Calculated properties

DFT-r2SCAN gives the basal 90° Shockley partial in InN (P63mc) (Burgers vector 1/3⟨1-100⟩, line along ⟨11-20⟩, glide plane (0001), lowest core structure found, dipole array with cores 12 Å apart) (remark: not checked against measurements; the cell has little or no gap, so it may not be converged; a split core, whose energy depends on the cell) a total energy per unit length of dislocation line, E_core + Eel + ESF, In/N core average of 0.758 eV/Å.